First-principles data

When an Al atom occupying a Cd lattice site (Al_Cd) (site 1 of 5) in ZnCd₅S₆ (space group Pm) (on 1 of 20 sublattice sites) is calculated with SevenNet-0 (machine-learned potential), the ΔE_sub is -1.23 eV.